Ti12BCSi4 (P-62m) by DFT (LDA) (remark: doubtful: it includes the strain energy of another functional's geometry) => energy relative to the composition-weighted average of Ti6BSi2 and Ti6CSi2 in their P-62m forms -3.324 meV atom⁻¹